DFT results

amorphous oxide of In and Ga in the atomic ratio 2:1, Ga atom (neighbours O at 1.85, 1.87, 2.03 and 2.08 Å; H at 1.80 Å; nearest metal In at 3.20 Å; 1.8 Å from the defect) at an O vacancy holding one H (charge -1; as H on metal; the missing O was bonded to 2 In and 1 Ga; nearest metals Ga at 1.9 Å, In at 2.2 Å, In at 2.3 Å, In at 3.0 Å and In at 3.6 Å) by HSE06 on r2SCAN geometries (remark: such values missed their lab check; a learned potential made the glass; it may ionize in a larger cell; metals trap two of the electrons, and in HSE06 such forms are almost never as stable as charge +1; includes a lasting rearrangement of the glass) → quadrupole interaction constant C_Q of the ⁷¹Ga nucleus -13.3 MHz, asymmetry η_Q of the quadrupole coupling tensor 0.79